[r2SCAN+U] francium nickel cobalt fluoride (FrNiCoF6) [No. 74]: ⟨q_Bader⟩(Fr) = 0.96 e, ⟨q_Bader⟩(Ni) = 1.53 e, ⟨q_Bader⟩(Co) = 2.00 e, ⟨q_Bader⟩(F) = -0.75 e
[r2SCAN+rVV10] C10H11NO8Zn [No. 4]: ⟨q_Bader⟩(N) = -1.21 e, ⟨q_Bader⟩(H) = 0.37 e, ⟨q_Bader⟩(Zn) = 1.41 e, ⟨q_Bader⟩(C) = 0.57 e, ⟨q_Bader⟩(O) = -1.26 e
[DFT-r2SCAN] pseudobrookite-type Al2TiO5: ⟨q_Bader⟩(Al) = 2.59 e, ⟨q_Bader⟩(Ti) = 2.34 e, ⟨q_Bader⟩(O) = -1.51 e
[DFT-r2SCAN] Ba2AuIn3Al4 intermetallic [No. 115]: ⟨q_Bader⟩(Ba) = 1.22 e, ⟨q_Bader⟩(Au) = -1.68 e, ⟨q_Bader⟩(In) = -1.00 e, ⟨q_Bader⟩(Al) = 0.56 e
[DFT-r2SCAN] potassium tantalum fluoride (K3TaF8) [No. 186]: ⟨q_Bader⟩(K) = 0.90 e, ⟨q_Bader⟩(Ta) = 3.29 e, ⟨q_Bader⟩(F) = -0.75 e
[DFT-r2SCAN] NaBiWO4(SeO4) [No. 82]: ⟨q_Bader⟩(Na) = 0.91 e, ⟨q_Bader⟩(Bi) = 2.17 e, ⟨q_Bader⟩(W) = 3.00 e, ⟨q_Bader⟩(Se) = 2.98 e, ⟨q_Bader⟩(O) = -1.13 e
[DFT-r2SCAN] calcium magnesium bismuth nitride (Ca2MgBiN) [No. 123]: ⟨q_Bader⟩(Ca) = 1.38 e, ⟨q_Bader⟩(Mg) = 1.59 e, ⟨q_Bader⟩(Bi) = -2.10 e, ⟨q_Bader⟩(N) = -2.25 e
[DFT-r2SCAN] samarium iridium germanide (Sm2Ir3Ge5) [No. 72]: ⟨q_Bader⟩(Sm) = 1.64 e, ⟨q_Bader⟩(Ir) = -1.18 e, ⟨q_Bader⟩(Ge) = 0.05 e
[DFT-r2SCAN] thallium europium osmium oxide (TlEuOs2O8) [No. 15]: ⟨q_Bader⟩(Tl) = 0.88 e, ⟨q_Bader⟩(Eu) = 2.01 e, ⟨q_Bader⟩(Os) = 2.58 e, ⟨q_Bader⟩(O) = -1.01 e
[DFT-r2SCAN] strontium platinum iridium nitride (Sr2PtIrN2) [No. 47]: ⟨q_Bader⟩(Sr) = 1.47 e, ⟨q_Bader⟩(Pt) = -0.15 e, ⟨q_Bader⟩(Ir) = -0.21 e, ⟨q_Bader⟩(N) = -1.29 e
[DFT-r2SCAN] NaCu6Se4 [R-3m]: ⟨q_Bader⟩(Na) = 0.86 e, ⟨q_Bader⟩(Cu) = 0.41 e, ⟨q_Bader⟩(Se) = -0.83 e
[DFT-r2SCAN] aluminum fluoride (AlF3) [No. 129]: ⟨q_Bader⟩(Al) = 2.66 e, ⟨q_Bader⟩(F) = -0.89 e